First-principles data

[PBE0-D3(BJ)] gas-phase reaction Zn(C2H5)(acac) → Zn(C2H5) + acac, acac: acetylacetonate (remark: not checked against measurements): molar reaction enthalpy at 298 K = 391.5 kJ/mol, reaction entropy at 298 K and 1 bar = 197 J/(mol K)